Computed values

Task: estimate the scalar-relativistic LDA result for an isolated pair of neutral B and Sn atoms (lowest electronic state found, classical scattering by the repulsive part of the potential, by centre-of-mass energy) (remark: not checked against measurements).
Answer: transport cross-section σ<sub>tr</sub> at E = 100 eV 2.59 Å², transport cross-section σ<sub>tr</sub> at E = 300 eV 1.46 Å², transport cross-section σ<sub>tr</sub> at E = 1000 eV 0.680 Å² and transport cross-section σ<sub>tr</sub> at E = 3000 eV 0.289 Å²